Calculated properties

| Formula | Symmetry | Case | Method | Near-Fermi-level density of states (DOS, window half-width ≈ 0.2 eV) [states/eV per atom] |
|---|---|---|---|---|
| ZrC | Fm-3m | on the lattice of TiC | PBE | 0.124 |